bare Mo(110), reaction C4H11OSi* + H2 → SiMe3(OMe) + H* at a full inhibitor layer of methoxytrimethylsilane (bound by SiMe3(OMe) → SiC4H11O* + ½ H2; 2.6 per nm²), 1.54 nm² cell by optB88-vdW//r²SCAN+rVV10 (remark: r2SCAN+rVV10 missed its lab check on layers' densities and losses; a barrierless path may exist; a higher saddle may lie on the way; a lower path may exist; the adsorbed molecule has a nearly broken bond; the saddle covers only part of the step) → activation energy Ea referenced to the adsorbed state 0.61 eV
AlN(10-10) passivated with one NH2 group per top-layer Al and one H atom per top-layer N, reaction N-AlMe2* + H → N-AlMe(CH2)* + H2 (hydrogen abstraction by a radical; following N-H* + AlMe3 → N-AlMe2* + CH4; the grafted Al is bonded to one N and one NH2 of the surface), A_cell = 0.93 nm² by HSE06-D3(BJ)//r²SCAN+rVV10 (remark: not checked against measurements) → forward barrier from the adsorbed state 0.19 eV, saddle-point energy relative to the reactant asymptote 0.20 eV, backward activation energy from the adsorbed product complex 0.43 eV, effective activation barrier E_eff (maximum height of any state above any preceding state, desorption included) 0.20 eV
Si(100)-(2×1) slab, one OH plus one H per dimer, every OH on the same row side, etch step (*Si)2(*SiH)Si(OH) + HCl(g) → (*Si)2(*SiH)SiCl + H2O(g) (HCl replacing OH), 1.18 nm² slab cell by RPBE//r²SCAN+rVV10 (remark: r2SCAN+rVV10 missed its lab check on barriers) → activation energy Ea, referenced to the adsorbed state 0.71 eV, saddle-point energy relative to the separated reactants 0.55 eV, backward barrier from the adsorbed product state 0.73 eV
a-HfO2 with a surface OH coverage of 6.7 per nm², reaction O-H* + PH3 → O-PH2* + H2, in-plane cell area 1.19 nm² by optB88-vdW//r²SCAN+rVV10 (remark: r2SCAN+rVV10 missed its lab check on barriers; a lower path may exist; one patch of a glass that a learned potential made) → activation energy Ea referenced to the adsorbed state 2.48 eV, ΔE‡ relative to the separated reactants 1.87 eV
Si(001)-2x1:Cl, reaction GeH4(g) + Cl* → H* + GeH3Cl(g) (exchange with a surface group; the two bonds swap partners) at a surface Ge atom next to Si, in-plane supercell area 2.36 nm² by HSE06-D3(BJ)//r²SCAN+rVV10 (remark: not checked against measurements) → Ea (relative to the adsorbed state) 1.38 eV, ΔETS with reactants at infinite separation as reference 1.19 eV, backward barrier from the adsorbed products 1.21 eV, ΔE‡_overall, largest rise from any state to a subsequent one, desorption step included 1.38 eV
amorphous Si3N4 with 4.3 NH2 and 4.3 NH per nm², carrying the product of Mo(CO)6 → Mo(CO)5* + CO, reaction Mo(CO)5* + H2 → Mo(CO)4(H2)* + CO, 1.16 nm² cell by optB88-vdW//r²SCAN+rVV10 (remark: not checked against measurements; its edge-sharing tetrahedra may be unusually reactive; one patch of a glass that a learned potential made; the ligand could probably leave far faster unaided; the slab has a lower form) → activation energy Ea referenced to the adsorbed state 1.44 eV, ΔE‡ relative to the separated reactants 1.30 eV
low-cristobalite SiO2(101) with 4.9 F per nm², ligand transfer F* + BCl3 → Cl* + BFCl2, which hands Cl to a top Si atom (originally bonded to 3 O and 1 F), 1.63 nm² slab cell by ωB97M-V//r²SCAN+rVV10 (remark: r2SCAN+rVV10 missed its lab check on barriers) → activation energy Ea, referenced to the adsorbed state 1.43 eV, saddle-point energy relative to the separated reactants 1.08 eV, backward barrier from the adsorbed product state 1.52 eV, max_(i<j) (Ej − Ei) along the reaction path, including desorption 1.43 eV
Cl-covered Si0.75Ge0.25(001)-2×1, strained to the lattice of Si (−1.0%), reaction SiH4(g) + Cl* → H* + SiH3Cl(g) (exchange with a surface group; the two bonds swap partners) at a surface Si atom, 2.36 nm² cell by r²SCAN+rVV10 (remark: not checked against measurements; one random arrangement of the alloy) → Ea (relative to the adsorbed state) 1.53 eV, ΔETS with reactants at infinite separation as reference 1.41 eV, backward barrier from the adsorbed products 1.37 eV
bare TiN(100), reaction Hf(MeCp)2Me(OMe) → Hf(MeCp)2(OMe)* + Me* (Hf(MeCp)2Me(OMe) = methoxo(methyl)bis(methylcyclopentadienyl)hafnium), 1.16 nm² cell by rev-vdW-DF2//r²SCAN+rVV10 (remark: r2SCAN+rVV10 missed its lab check on barriers; a higher saddle may lie on the way; crowded by its periodic images) → activation energy Ea referenced to the adsorbed state 0.66 eV, ΔE‡ relative to the separated reactants -0.40 eV
Si(001)-(2×1) with no spectator adsorbates around the reaction site, reaction Cl* + H* → HCl(g) (recombinative desorption) at the two atoms of one dimer (Si-Cl and C-H), in-plane supercell area 2.36 nm² by r²SCAN+rVV10 (remark: this method missed its lab check on barriers) → activation barrier 2.98 eV, backward barrier from the adsorbed products 0.09 eV, ΔE‡_overall, largest rise from any state to a subsequent one, desorption step included 3.15 eV
bare WC(0001), ending in W, reaction SiMe3(NMe2) → C5H14NSi* + H* (by C-H scission; SiMe3(NMe2) = (dimethylamino)trimethylsilane), in-plane cell area 0.88 nm² by optB88-vdW//r²SCAN+rVV10 (remark: r2SCAN+rVV10 missed its lab check on barriers; a lower, reacted state exists) → activation energy Ea referenced to the adsorbed state 0.40 eV
bare InP(001)(2×4) mixed-dimer surface, reaction Al(CH3)3(g) → Al(CH3)2* + CH3* (dissociative adsorption; Al(CH3)2 goes to the P atom and CH3 to the In atom) at the two atoms of one dimer (bare In and bare P), in-plane supercell area 2.77 nm² by HSE06-D3(BJ)//r²SCAN+rVV10 (remark: r2SCAN+rVV10 missed its lab check on barriers) → Ea (relative to the adsorbed state) 0.07 eV, ΔETS with reactants at infinite separation as reference -1.19 eV, barrier for the reverse reaction 0.01 eV
H-passivated GaN(0001), except at the reaction site, reaction H2(g) + CH3* → H* + CH4(g) (exchange with a surface group; the molecule's H atom bonds to the surface group's C atom, and the rest of the molecule stays on the surface) at a surface Ga atom, 0.75 ML H coverage, H on an adjacent Ga, 1.05 nm² surface cell by r²SCAN+rVV10 (remark: not checked against measurements) → Ea (relative to the adsorbed state) 0.87 eV, ΔETS with reactants at infinite separation as reference 0.63 eV, backward barrier from the adsorbed products 1.13 eV, ΔE‡_overall, largest rise from any state to a subsequent one, desorption step included 0.87 eV
(010) surface of fluorinated β-Ga2O3, 11.6 F atoms/nm², ligand transfer F* + Al(C2H5)3 → C2H5* + AlF(C2H5)2, which hands C2H5 to a top Ga atom (originally bonded to 3 F and 2 O), 1.37 nm² slab cell by r²SCAN+rVV10 (remark: this method missed its lab check on barriers; a ligand has nearly transferred in the adsorbed state; the saddle may be that of another motion; the surface is metastable, as it has a lower form) → activation energy Ea, referenced to the adsorbed state 0.30 eV
Cl-covered Ge(110), reaction P(SiH3)3(g) + Cl* → P(SiH3)2* + SiH3Cl(g) (exchange with a surface group; the two bonds swap partners) at a surface Ge atom, in-plane supercell area 1.36 nm² by rev-vdW-DF2//r²SCAN+rVV10 (remark: not checked against measurements; includes the strain of a crowded layer) → Ea (relative to the adsorbed state) 2.11 eV, ΔETS with reactants at infinite separation as reference 1.64 eV, backward barrier from the adsorbed products 0.17 eV
β2(2×4) reconstruction of otherwise bare GaAs(001), reaction AsH3(g) + CH3* → AsH2* + CH4(g) (exchange with a surface group; the molecule's H atom bonds to the surface group's C atom, and the rest of the molecule stays on the surface) at a surface Ga atom at the trench's edge, H adsorbed on a neighbouring As atom, 2.55 nm² slab cell by HSE06-D3(BJ)//r²SCAN+rVV10 (remark: not checked against measurements) → Ea (relative to the adsorbed state) 1.42 eV, ΔETS with reactants at infinite separation as reference 0.58 eV, backward barrier from the adsorbed products 1.25 eV